First-principles data

Cu(OH)F (space group Pc) was studied in r²SCAN, where its largest atomic moment equals 0.68 μB, its magnetisation equals 0.00 T and its lead of parallel spins over the best other order equals -31.5 meV per magnetic atom.